Relaxed structures from a DFT study of C on N's site next to Hf on Al's site in AlN (P63mc)

They can include metastable forms and reference structures, such as a clean host or a free molecule. Learned potentials proposed many of the starting structures, and made any amorphous part.

A periodic cell (Al149CHfN149, charge +1, net moment 1 μB), relaxed in HSE06:
300
Lattice="15.5237 0 0 -7.7618 13.4439 0 0 0 14.9044" pbc="T T T"
N -0.001 1.791 1.896
N 3.094 1.758 1.888
N 6.218 1.758 1.888
N 9.314 1.791 1.896
N 12.418 1.792 1.895
N 4.656 4.346 1.867
N -1.554 4.482 1.896
N 1.555 4.483 1.9
N 7.758 4.483 1.9
N 10.867 4.482 1.896
N -3.105 7.174 1.89
N -0.036 7.179 1.888
N 2.987 7.238 1.867
N 6.326 7.237 1.867
N 9.348 7.179 1.888
N -4.652 9.862 1.893
N -1.559 9.862 1.893
N 1.526 9.885 1.888
N 4.656 9.855 1.9
N 7.786 9.885 1.888
N -6.207 12.545 1.89
N -3.105 12.54 1.893
N -0.004 12.545 1.89
N 3.103 12.549 1.896
N 6.21 12.549 1.896
Al 1.541 0.88 2.482
Al 4.656 0.879 2.481
Al 7.771 0.88 2.482
Al 10.868 0.898 2.482
Al 13.968 0.898 2.482
Al 3.065 3.518 2.487
Al 6.248 3.518 2.487
Al -0.011 3.579 2.484
Al 9.323 3.579 2.484
Al 12.418 3.582 2.482
Al -1.572 6.273 2.482
Al 1.474 6.274 2.487
Hf 4.656 6.274 2.488
Al 7.839 6.274 2.487
Al 10.885 6.273 2.482
Al -3.105 8.964 2.481
Al -0.016 8.971 2.481
Al 3.065 9.03 2.487
Al 6.248 9.03 2.487
Al 9.329 8.971 2.481
Al -4.656 11.65 2.48
Al -1.555 11.65 2.48
Al 1.543 11.668 2.482
Al 4.656 11.663 2.484
Al 7.77 11.668 2.482
N 1.543 0.887 4.379
N 4.656 0.889 4.381
N 7.769 0.887 4.379
N 10.868 0.897 4.379
N 13.969 0.897 4.379
N 3.084 3.545 4.378
N 6.229 3.545 4.378
N -0.003 3.584 4.38
N 9.315 3.584 4.38
N 12.418 3.583 4.379
N -1.565 6.271 4.379
N 1.507 6.276 4.378
N 7.805 6.276 4.378
N 10.878 6.271 4.379
N -3.105 8.962 4.38
N -0.007 8.966 4.381
N 3.08 9 4.378
N 6.233 8.999 4.378
N 9.319 8.966 4.381
N -4.658 11.651 4.38
N -1.553 11.651 4.38
N 1.548 11.663 4.379
N 4.656 11.653 4.381
N 7.765 11.663 4.379
C 4.656 6.274 4.573
Al -0.004 1.79 4.968
Al 3.092 1.76 4.975
Al 6.221 1.76 4.975
Al 9.317 1.79 4.968
Al 12.418 1.792 4.967
Al 4.656 4.348 5.002
Al -1.557 4.48 4.968
Al 1.546 4.478 4.972
Al 7.767 4.478 4.972
Al 10.87 4.48 4.968
Al -3.105 7.172 4.971
Al -0.035 7.176 4.975
Al 2.989 7.237 5.002
Al 6.324 7.236 5.002
Al 9.348 7.176 4.975
Al -4.652 9.862 4.969
Al -1.559 9.862 4.969
Al 1.529 9.885 4.975
Al 4.656 9.866 4.972
Al 7.784 9.885 4.975
Al -6.208 12.546 4.971
Al -3.105 12.541 4.969
Al -0.003 12.546 4.971
Al 3.104 12.552 4.968
Al 6.209 12.552 4.968
N -0.001 1.792 6.865
N 3.103 1.788 6.87
N 6.21 1.788 6.87
N 9.313 1.792 6.865
N 12.418 1.792 6.864
N -1.553 4.482 6.865
N 1.553 4.482 6.869
N 4.656 4.462 6.885
N 7.76 4.482 6.869
N 10.866 4.482 6.865
N -3.105 7.171 6.867
N -0.005 7.171 6.87
N 3.087 7.18 6.885
N 6.225 7.18 6.886
N 9.318 7.171 6.87
N -4.657 9.859 6.865
N -1.554 9.859 6.865
N 1.548 9.862 6.87
N 4.656 9.857 6.869
N 7.764 9.862 6.87
N -6.209 12.547 6.867
N -3.105 12.546 6.865
N -0.002 12.547 6.867
N 3.104 12.548 6.865
N 6.209 12.548 6.865
Al 4.656 6.274 7.439
Al 1.548 0.893 7.456
Al 4.656 0.891 7.457
Al 7.765 0.893 7.456
Al 10.867 0.897 7.452
Al 13.969 0.897 7.452
Al -0.005 3.583 7.452
Al 3.092 3.575 7.469
Al 6.22 3.575 7.469
Al 9.318 3.583 7.452
Al 12.418 3.584 7.452
Al -1.558 6.272 7.456
Al 1.537 6.269 7.469
Al 7.776 6.269 7.469
Al 10.871 6.272 7.456
Al -3.105 8.963 7.454
Al -0.005 8.965 7.457
Al 3.101 8.978 7.469
Al 6.212 8.978 7.469
Al 9.318 8.965 7.457
Al -4.657 11.651 7.454
Al -1.554 11.651 7.454
Al 1.551 11.656 7.456
Al 4.656 11.656 7.452
Al 7.762 11.656 7.456
N 10.866 0.896 9.348
N 13.97 0.896 9.348
N -0.001 3.585 9.348
N 9.314 3.585 9.348
N 12.418 3.584 9.348
N 4.656 6.274 9.346
N -3.105 8.963 9.349
N -4.658 11.651 9.349
N -1.553 11.651 9.349
N 4.656 11.652 9.348
N 1.551 0.896 9.351
N 4.656 0.895 9.351
N 7.762 0.896 9.351
N 3.104 3.585 9.361
N 6.209 3.585 9.362
N -1.554 6.273 9.351
N 1.551 6.274 9.362
N 7.762 6.274 9.362
N 10.866 6.273 9.351
N -0.002 8.963 9.351
N 3.104 8.963 9.362
N 6.209 8.963 9.362
N 9.314 8.963 9.351
N 1.552 11.652 9.351
N 7.761 11.652 9.351
Al -0.003 1.792 9.935
Al 3.103 1.787 9.938
Al 6.209 1.787 9.938
Al 9.315 1.792 9.935
Al 12.418 1.792 9.935
Al -1.555 4.48 9.935
Al 1.546 4.478 9.94
Al 4.656 4.484 9.943
Al 7.766 4.478 9.94
Al 10.867 4.48 9.935
Al -3.105 7.171 9.935
Al -0.006 7.172 9.938
Al 3.106 7.169 9.943
Al 6.207 7.169 9.943
Al 9.318 7.172 9.938
Al -4.656 9.86 9.936
Al -1.555 9.86 9.936
Al 1.547 9.862 9.938
Al 4.656 9.865 9.94
Al 7.766 9.862 9.938
Al -6.209 12.547 9.935
Al -3.105 12.545 9.936
Al -0.001 12.547 9.935
Al 3.104 12.55 9.935
Al 6.208 12.55 9.935
N -0.002 1.792 11.832
N 3.104 1.789 11.833
N 6.209 1.789 11.833
N 9.315 1.792 11.832
N 12.418 1.792 11.832
N -1.554 4.48 11.832
N 1.548 4.479 11.835
N 7.765 4.479 11.835
N 10.867 4.48 11.832
N -3.105 7.171 11.831
N -0.004 7.172 11.833
N 9.317 7.172 11.833
N -4.657 9.859 11.832
N -1.554 9.859 11.832
N 1.549 9.861 11.833
N 4.656 9.863 11.835
N 7.764 9.861 11.833
N -6.209 12.547 11.831
N -3.105 12.546 11.832
N -0.002 12.547 11.831
N 3.105 12.549 11.832
N 6.208 12.549 11.832
N 4.656 4.486 11.853
N 3.108 7.168 11.853
N 6.205 7.168 11.853
Al 1.548 0.894 12.415
Al 4.656 0.892 12.416
Al 7.764 0.894 12.415
Al 10.867 0.897 12.418
Al 13.969 0.897 12.418
Al -0.006 3.582 12.419
Al 3.096 3.577 12.411
Al 6.217 3.577 12.411
Al 9.319 3.582 12.419
Al 12.418 3.584 12.418
Al -1.557 6.272 12.415
Al 1.541 6.27 12.411
Al 4.656 6.274 12.44
Al 7.772 6.27 12.411
Al 10.87 6.272 12.415
Al -3.105 8.963 12.416
Al -0.004 8.965 12.416
Al 3.102 8.974 12.411
Al 6.211 8.974 12.411
Al 9.317 8.965 12.416
Al -4.657 11.651 12.416
Al -1.553 11.651 12.416
Al 1.551 11.655 12.415
Al 4.656 11.657 12.419
Al 7.762 11.655 12.415
N 1.547 0.893 14.312
N 4.656 0.893 14.314
N 7.766 0.893 14.312
N 10.867 0.897 14.316
N 13.969 0.897 14.316
N -0.004 3.583 14.319
N 3.093 3.574 14.311
N 6.22 3.574 14.311
N 9.316 3.583 14.319
N 12.418 3.584 14.316
N -1.558 6.271 14.312
N 1.537 6.269 14.311
N 7.776 6.269 14.311
N 10.871 6.271 14.312
N -3.105 8.962 14.314
N -0.003 8.964 14.314
N 3.1 8.978 14.311
N 6.212 8.978 14.311
N 9.316 8.964 14.314
N -4.658 11.651 14.314
N -1.553 11.651 14.314
N 1.552 11.657 14.312
N 4.656 11.655 14.319
N 7.761 11.657 14.312
N 4.656 6.274 14.391
Al -0.003 1.79 14.9
Al 3.099 1.776 14.894
Al 6.214 1.776 14.894
Al 9.316 1.79 14.9
Al 12.418 1.792 14.901
Al 4.656 4.432 14.86
Al -1.557 4.481 14.9
Al 1.544 4.477 14.897
Al 7.768 4.477 14.897
Al 10.869 4.481 14.9
Al -3.105 7.171 14.897
Al -0.018 7.174 14.894
Al 3.061 7.195 14.86
Al 6.251 7.195 14.86
Al 9.331 7.174 14.894
Al -4.654 9.861 14.9
Al -1.557 9.861 14.9
Al 1.54 9.872 14.894
Al 4.656 9.867 14.897
Al 7.773 9.872 14.895
Al -6.209 12.547 14.897
Al -3.105 12.543 14.9
Al -0.002 12.547 14.897
Al 3.103 12.551 14.9
Al 6.21 12.551 14.9

A periodic cell (Al149CHfN149), relaxed in HSE06:
300
Lattice="15.5237 0 0 -7.7618 13.4439 0 0 0 14.9044" pbc="T T T"
Al -0.002 1.791 -0.001
Al 9.315 1.791 -0.001
Al 12.418 1.793 -0.001
Al -1.555 4.481 -0.001
Al 10.868 4.481 -0.001
Al 3.103 12.55 -0.001
Al 6.21 12.55 -0.001
N 4.656 4.307 1.834
N 2.953 7.257 1.834
N 6.359 7.257 1.834
N -0.001 1.792 1.898
N 3.091 1.756 1.89
N 6.222 1.756 1.89
N 9.314 1.792 1.898
N 12.418 1.793 1.897
N -1.554 4.481 1.898
N 1.558 4.485 1.897
N 7.755 4.485 1.897
N 10.867 4.481 1.898
N -3.105 7.173 1.893
N -0.039 7.177 1.89
N 9.351 7.177 1.89
N -4.652 9.862 1.895
N -1.559 9.862 1.895
N 1.527 9.888 1.89
N 4.656 9.851 1.897
N 7.786 9.888 1.89
N -6.208 12.546 1.893
N -3.106 12.541 1.895
N -0.003 12.546 1.893
N 3.104 12.549 1.898
N 6.209 12.549 1.898
Hf 4.656 6.274 2.389
Al 1.543 0.882 2.487
Al 4.656 0.883 2.483
Al 7.77 0.882 2.487
Al 10.868 0.897 2.485
Al 13.969 0.897 2.485
Al 3.077 3.524 2.497
Al 6.236 3.524 2.497
Al -0.004 3.583 2.486
Al 9.317 3.583 2.486
Al 12.418 3.583 2.485
Al -1.569 6.273 2.487
Al 1.485 6.281 2.497
Al 7.828 6.281 2.497
Al 10.882 6.273 2.487
Al -3.106 8.964 2.483
Al -0.012 8.969 2.483
Al 3.065 9.017 2.497
Al 6.248 9.017 2.497
Al 9.325 8.969 2.483
Al -4.657 11.651 2.483
Al -1.554 11.651 2.483
Al 1.544 11.666 2.487
Al 4.656 11.655 2.486
Al 7.769 11.666 2.487
N 1.546 0.887 4.384
N 4.656 0.888 4.383
N 7.767 0.887 4.384
N 10.867 0.897 4.382
N 13.969 0.897 4.382
N 3.088 3.548 4.385
N 6.224 3.548 4.385
N -0.002 3.585 4.382
N 9.314 3.585 4.382
N 12.418 3.584 4.382
N -1.564 6.273 4.384
N 1.511 6.279 4.385
C 4.656 6.274 4.423
N 7.801 6.279 4.385
N 10.876 6.273 4.384
N -3.106 8.963 4.382
N -0.008 8.967 4.383
N 3.08 8.995 4.385
N 6.233 8.995 4.385
N 9.321 8.967 4.383
N -4.658 11.651 4.382
N -1.553 11.651 4.382
N 1.547 11.661 4.384
N 4.656 11.652 4.382
N 7.766 11.661 4.384
Al -0.001 1.792 4.969
Al 3.098 1.773 4.978
Al 6.214 1.773 4.978
Al 9.314 1.792 4.969
Al 12.418 1.793 4.968
Al 4.656 4.442 4.989
Al -1.554 4.481 4.969
Al 1.556 4.484 4.971
Al 7.757 4.484 4.971
Al 10.866 4.481 4.969
Al -3.106 7.172 4.973
Al -0.021 7.175 4.978
Al 3.07 7.19 4.989
Al 6.243 7.19 4.989
Al 9.333 7.175 4.978
Al -4.654 9.861 4.97
Al -1.557 9.861 4.97
Al 1.537 9.874 4.978
Al 4.656 9.854 4.971
Al 7.775 9.874 4.978
Al -6.209 12.547 4.973
Al -3.106 12.543 4.97
Al -0.002 12.547 4.973
Al 3.104 12.548 4.969
Al 6.209 12.548 4.969
N -0.001 1.792 6.866
N 3.101 1.783 6.874
N 6.211 1.783 6.874
N 9.314 1.792 6.866
N 12.418 1.793 6.866
N 4.656 4.448 6.895
N -1.554 4.481 6.866
N 1.552 4.482 6.871
N 7.76 4.482 6.871
N 10.867 4.481 6.866
N -3.106 7.172 6.869
N -0.011 7.173 6.874
N 3.075 7.187 6.895
N 6.238 7.187 6.895
N 9.323 7.173 6.874
N -4.656 9.86 6.867
N -1.555 9.86 6.867
N 1.545 9.866 6.874
N 4.656 9.858 6.871
N 7.768 9.866 6.874
N -6.209 12.547 6.869
N -3.106 12.545 6.867
N -0.002 12.547 6.869
N 3.104 12.549 6.866
N 6.209 12.549 6.866
Al 4.656 6.274 7.395
Al 1.549 0.894 7.455
Al 4.656 0.892 7.456
Al 7.764 0.894 7.455
Al 10.867 0.897 7.452
Al 13.97 0.897 7.452
Al -0.001 3.585 7.45
Al 3.101 3.577 7.463
Al 6.212 3.577 7.463
Al 9.314 3.585 7.45
Al 12.418 3.584 7.452
Al -1.557 6.273 7.455
Al 1.543 6.276 7.463
Al 7.77 6.276 7.463
Al 10.87 6.273 7.455
Al -3.106 8.963 7.454
Al -0.004 8.965 7.456
Al 3.098 8.969 7.463
Al 6.215 8.969 7.463
Al 9.317 8.965 7.456
Al -4.657 11.651 7.454
Al -1.554 11.651 7.454
Al 1.551 11.655 7.455
Al 4.656 11.652 7.45
Al 7.762 11.655 7.455
N 10.867 0.897 9.349
N 13.97 0.897 9.349
N -0.004 3.583 9.348
N 9.317 3.583 9.348
N 12.418 3.584 9.349
N 4.656 6.274 9.331
N 4.656 11.656 9.348
N 1.549 0.895 9.352
N 4.656 0.893 9.352
N 7.764 0.895 9.352
N 3.1 3.581 9.361
N 6.213 3.581 9.361
N -1.556 6.272 9.352
N 1.546 6.272 9.361
N 7.767 6.272 9.361
N 10.868 6.272 9.352
N -3.106 8.963 9.351
N -0.003 8.964 9.352
N 3.103 8.968 9.361
N 6.21 8.968 9.361
N 9.316 8.964 9.352
N -4.658 11.651 9.351
N -1.553 11.651 9.351
N 1.552 11.655 9.352
N 7.761 11.655 9.352
Al -0.003 1.792 9.935
Al 3.103 1.788 9.934
Al 6.21 1.788 9.934
Al 9.315 1.792 9.935
Al 12.418 1.793 9.935
Al -1.554 4.48 9.935
Al 1.546 4.478 9.933
Al 4.656 4.487 9.926
Al 7.767 4.478 9.933
Al 10.867 4.48 9.935
Al -3.106 7.17 9.936
Al -0.005 7.172 9.934
Al 3.109 7.167 9.926
Al 6.203 7.167 9.926
Al 9.318 7.172 9.934
Al -4.656 9.86 9.937
Al -1.555 9.86 9.937
Al 1.548 9.862 9.934
Al 4.656 9.865 9.933
Al 7.765 9.862 9.934
Al -6.21 12.548 9.936
Al -3.106 12.546 9.937
Al -0.001 12.548 9.936
Al 3.105 12.549 9.935
Al 6.208 12.549 9.935
N -0.002 1.792 11.833
N 3.103 1.786 11.83
N 6.209 1.786 11.83
N 9.315 1.792 11.833
N 12.418 1.793 11.834
N -1.554 4.48 11.833
N 1.545 4.477 11.828
N 4.656 4.484 11.841
N 7.768 4.477 11.828
N 10.867 4.48 11.833
N -3.106 7.171 11.832
N -0.007 7.173 11.83
N 3.107 7.169 11.841
N 6.206 7.169 11.841
N 9.32 7.173 11.83
N -4.656 9.86 11.833
N -1.555 9.86 11.833
N 1.546 9.863 11.83
N 4.656 9.867 11.828
N 7.767 9.863 11.83
N -6.209 12.547 11.832
N -3.106 12.546 11.833
N -0.002 12.547 11.832
N 3.104 12.549 11.833
N 6.208 12.549 11.833
Al 1.549 0.894 12.416
Al 4.656 0.893 12.416
Al 7.763 0.894 12.416
Al 10.867 0.897 12.419
Al 13.97 0.897 12.419
Al -0.005 3.583 12.419
Al 3.095 3.578 12.4
Al 6.218 3.578 12.4
Al 9.317 3.583 12.419
Al 12.418 3.584 12.419
Al -1.556 6.273 12.416
Al 1.541 6.27 12.4
Al 4.656 6.274 12.429
Al 7.772 6.27 12.4
Al 10.869 6.273 12.416
Al -3.106 8.963 12.418
Al -0.003 8.964 12.416
Al 3.102 8.974 12.4
Al 6.21 8.974 12.4
Al 9.316 8.964 12.416
Al -4.658 11.651 12.418
Al -1.553 11.651 12.418
Al 1.551 11.655 12.416
Al 4.656 11.656 12.419
Al 7.762 11.655 12.416
N 1.546 0.893 14.312
N 4.656 0.894 14.314
N 7.766 0.893 14.312
N 10.867 0.897 14.318
N 13.969 0.897 14.318
N -0.004 3.583 14.319
N 3.088 3.571 14.295
N 6.225 3.571 14.295
N 9.317 3.583 14.319
N 12.418 3.584 14.318
N -1.559 6.271 14.312
N 1.531 6.267 14.295
N 7.781 6.267 14.295
N 10.871 6.271 14.312
N -3.106 8.962 14.316
N -0.003 8.964 14.314
N 3.1 8.984 14.295
N 6.213 8.984 14.295
N 9.315 8.964 14.314
N -4.658 11.652 14.316
N -1.553 11.652 14.316
N 1.551 11.658 14.312
N 4.656 11.655 14.319
N 7.761 11.658 14.312
N 4.656 6.274 14.375
Al 4.656 4.423 14.847
Al 3.053 7.199 14.847
Al 6.259 7.199 14.847
Al 3.098 1.78 14.898
Al 6.215 1.78 14.898
Al 1.548 4.479 14.896
Al 7.765 4.479 14.896
Al -3.106 7.17 14.901
Al -0.015 7.171 14.898
Al 9.327 7.171 14.898
Al -4.656 9.86 14.903
Al -1.555 9.86 14.903
Al 1.544 9.87 14.898
Al 4.656 9.863 14.896
Al 7.769 9.87 14.898
Al -6.21 12.548 14.901
Al -3.106 12.545 14.903
Al -0.001 12.548 14.901

A periodic cell (Al149CHfN149, charge -1, net moment 1 μB), relaxed in HSE06:
300
Lattice="15.5237 0 0 -7.7618 13.4439 0 0 0 14.9044" pbc="T T T"
Al -0.005 1.792 -0.001
Al 3.098 1.802 0.017
Al 9.314 1.791 0.001
Al 12.418 1.792 0
Al -1.555 4.478 -0.001
Al 10.867 4.481 0.001
Al -3.1 7.169 0.003
Al 0.005 7.16 0.017
Al 9.32 7.17 -0.001
Al -4.655 9.86 0.003
Al -1.551 9.856 0.005
Al 7.764 9.865 -0.001
Al -0.001 12.548 0
Al 3.103 12.549 0.001
Al 6.209 12.549 0.001
Al -6.209 12.553 0.003
Al -3.107 12.551 0.005
N 4.722 4.268 1.788
N 1.478 4.439 1.84
N 6.331 7.241 1.841
N 2.952 7.334 1.789
N 6.233 1.745 1.891
N -0.016 1.778 1.897
N 3.09 1.804 1.91
N 9.316 1.791 1.9
N 12.415 1.791 1.898
N -1.574 4.476 1.897
N 7.772 4.481 1.896
N 10.866 4.481 1.899
N -3.097 7.171 1.898
N 0.002 7.152 1.91
N 9.348 7.175 1.894
N -4.651 9.863 1.899
N -1.553 9.857 1.9
N 1.523 9.904 1.891
N 4.662 9.868 1.896
N 7.783 9.887 1.894
N -3.107 12.549 1.9
N -0.003 12.546 1.895
N 6.208 12.549 1.899
N -6.206 12.555 1.898
N 3.104 12.551 1.9
Hf 4.555 6.215 2.448
Al 1.552 0.906 2.487
Al 4.646 0.908 2.483
Al 7.771 0.879 2.49
Al 10.867 0.897 2.487
Al 13.965 0.893 2.487
Al 6.253 3.519 2.489
Al -0.026 3.571 2.478
Al 9.319 3.585 2.488
Al 12.412 3.582 2.487
Al 3.079 3.654 2.511
Al 1.599 6.218 2.51
Al -1.545 6.269 2.487
Al 7.802 6.284 2.49
Al 10.883 6.274 2.487
Al 0.004 8.948 2.483
Al -3.101 8.961 2.485
Al 3.068 9.034 2.489
Al 6.238 8.994 2.49
Al 9.321 8.967 2.483
Al -4.657 11.656 2.485
Al -1.554 11.651 2.483
Al 1.542 11.669 2.49
Al 4.659 11.656 2.488
Al 7.769 11.667 2.487
N 1.542 0.884 4.387
N 4.658 0.886 4.386
N 7.768 0.886 4.387
N 10.866 0.897 4.384
N 13.967 0.896 4.385
N 3.084 3.535 4.418
N 6.226 3.547 4.385
N -0.006 3.582 4.382
N 9.315 3.584 4.386
N 12.415 3.582 4.385
N -1.568 6.272 4.387
N 1.498 6.282 4.418
N 7.806 6.279 4.385
N 10.877 6.273 4.384
N -3.106 8.963 4.384
N -0.01 8.969 4.386
N 3.079 8.997 4.385
N 6.236 8.999 4.385
N 9.322 8.968 4.384
N -4.658 11.651 4.384
N -1.553 11.651 4.383
N 1.546 11.663 4.387
N 4.656 11.654 4.386
N 7.766 11.662 4.384
C 4.67 6.282 4.494
Al -0.001 1.793 4.967
Al 3.096 1.769 4.977
Al 6.213 1.775 4.976
Al 9.313 1.792 4.969
Al 12.417 1.792 4.969
Al 4.647 4.44 4.998
Al -1.553 4.481 4.967
Al 1.56 4.486 4.973
Al 7.753 4.486 4.968
Al 10.865 4.482 4.969
Al -3.105 7.171 4.971
Al -0.025 7.175 4.977
Al 3.063 7.183 4.998
Al 6.253 7.196 4.996
Al 9.333 7.174 4.974
Al 4.656 9.849 4.968
Al -4.654 9.861 4.97
Al -1.556 9.861 4.968
Al 1.538 9.871 4.976
Al 7.774 9.875 4.974
Al -6.21 12.548 4.971
Al -3.105 12.544 4.968
Al -0.003 12.546 4.974
Al 3.104 12.547 4.969
Al 6.209 12.547 4.969
N -0.003 1.79 6.867
N 3.1 1.773 6.88
N 6.213 1.78 6.875
N 9.314 1.791 6.868
N 12.417 1.792 6.867
N 4.658 4.437 6.908
N -1.557 4.481 6.867
N 1.547 4.479 6.88
N 7.762 4.482 6.872
N 10.866 4.482 6.868
N -3.108 7.173 6.87
N -0.02 7.177 6.88
N 3.067 7.194 6.908
N 6.252 7.195 6.907
N 9.327 7.173 6.873
N -4.655 9.86 6.869
N -1.558 9.862 6.868
N 1.543 9.869 6.875
N 4.657 9.859 6.872
N 7.771 9.869 6.873
N -6.209 12.545 6.87
N -3.105 12.543 6.868
N -0.003 12.546 6.871
N 3.103 12.549 6.868
N 6.209 12.548 6.868
Al -0.003 3.584 7.449
Al 9.313 3.585 7.449
Al 4.659 6.275 7.365
Al 4.656 11.652 7.449
Al 1.548 0.891 7.455
Al 4.656 0.89 7.455
Al 7.764 0.893 7.455
Al 10.866 0.896 7.452
Al 13.969 0.896 7.451
Al 3.099 3.571 7.457
Al 6.213 3.574 7.463
Al 12.417 3.584 7.451
Al -1.56 6.274 7.454
Al 1.537 6.276 7.457
Al 7.774 6.276 7.464
Al 10.87 6.274 7.456
Al -3.105 8.963 7.454
Al -0.006 8.965 7.455
Al 3.097 8.972 7.463
Al 6.217 8.973 7.464
Al 9.317 8.965 7.455
Al -4.657 11.651 7.454
Al -1.555 11.65 7.455
Al 1.55 11.655 7.455
Al 7.763 11.655 7.456
N 10.866 0.897 9.35
N 13.968 0.895 9.348
N -0.009 3.58 9.347
N 9.319 3.582 9.346
N 12.416 3.583 9.348
N 4.658 6.275 9.316
N 4.656 11.658 9.346
N 1.547 0.892 9.351
N 4.657 0.891 9.351
N 7.765 0.893 9.351
N 3.098 3.578 9.358
N 6.217 3.578 9.361
N -1.559 6.272 9.351
N 1.542 6.272 9.358
N 7.771 6.272 9.361
N 10.869 6.273 9.353
N -3.106 8.963 9.353
N -0.005 8.966 9.351
N 3.102 8.974 9.361
N 6.212 8.972 9.361
N 9.316 8.964 9.353
N -4.658 11.651 9.353
N -1.554 11.651 9.353
N 1.551 11.656 9.351
N 7.761 11.654 9.353
Al -0.003 1.79 9.932
Al 3.103 1.787 9.931
Al 6.209 1.786 9.933
Al 9.315 1.792 9.935
Al 12.418 1.792 9.935
Al -1.557 4.481 9.932
Al 1.545 4.478 9.926
Al 4.656 4.489 9.912
Al 7.768 4.479 9.931
Al 10.866 4.48 9.935
Al -3.105 7.17 9.939
Al -0.006 7.172 9.931
Al 3.111 7.166 9.912
Al 6.202 7.166 9.916
Al 9.318 7.172 9.938
Al -4.657 9.86 9.939
Al -1.554 9.859 9.94
Al 1.546 9.863 9.933
Al 4.658 9.866 9.931
Al 7.765 9.862 9.938
Al -6.21 12.548 9.939
Al -3.106 12.547 9.94
Al -0.002 12.547 9.937
Al 3.104 12.549 9.935
Al 6.208 12.549 9.935
N -0.003 1.787 11.827
N 3.103 1.784 11.824
N 6.208 1.782 11.826
N 9.315 1.792 11.832
N 12.417 1.792 11.832
N -1.559 4.483 11.827
N 1.542 4.476 11.817
N 4.658 4.484 11.825
N 7.771 4.479 11.822
N 10.866 4.481 11.833
N -3.105 7.171 11.836
N -0.009 7.174 11.824
N 3.107 7.171 11.825
N 6.207 7.169 11.829
N 9.32 7.174 11.833
N -4.656 9.86 11.836
N -1.555 9.86 11.837
N 1.542 9.864 11.826
N 4.66 9.869 11.822
N 7.767 9.863 11.833
N -6.209 12.547 11.836
N -3.106 12.546 11.837
N -0.003 12.547 11.833
N 3.104 12.549 11.832
N 6.209 12.548 11.833
Al 1.552 0.897 12.421
Al 4.653 0.897 12.422
Al 7.762 0.894 12.418
Al 10.866 0.896 12.42
Al 13.97 0.896 12.42
Al -0.009 3.58 12.406
Al 3.096 3.58 12.393
Al 6.219 3.578 12.389
Al 9.316 3.584 12.42
Al 12.418 3.585 12.42
Al -1.552 6.274 12.421
Al 1.543 6.27 12.393
Al 4.655 6.273 12.42
Al 7.766 6.271 12.403
Al 10.868 6.273 12.421
Al -3.105 8.963 12.424
Al -0.002 8.96 12.423
Al 3.103 8.975 12.389
Al 6.209 8.969 12.403
Al 9.316 8.964 12.422
Al -4.658 11.652 12.424
Al -1.554 11.651 12.424
Al 1.55 11.653 12.418
Al 4.657 11.654 12.42
Al 7.762 11.654 12.421
N 1.55 0.898 14.317
N 4.653 0.9 14.32
N 7.767 0.892 14.312
N 10.866 0.896 14.317
N 13.967 0.894 14.316
N -0.021 3.574 14.292
N 3.089 3.576 14.278
N 6.236 3.566 14.274
N 9.319 3.582 14.317
N 12.415 3.583 14.316
N -1.553 6.271 14.317
N 1.536 6.265 14.279
N 4.653 6.272 14.349
N 7.776 6.267 14.296
N 10.872 6.272 14.316
N -3.105 8.962 14.32
N 0 8.958 14.32
N 3.101 8.996 14.274
N 6.21 8.979 14.296
N 9.316 8.964 14.318
N -4.658 11.653 14.32
N -1.554 11.651 14.321
N 1.55 11.659 14.312
N 4.657 11.657 14.317
N 7.763 11.657 14.316
Al 4.668 4.423 14.837
Al 3.059 7.209 14.837
Al 6.215 1.785 14.901
Al 1.533 4.471 14.876
Al 7.763 4.479 14.897
Al 6.242 7.189 14.873
Al 1.548 9.868 14.901
Al 4.655 9.862 14.897
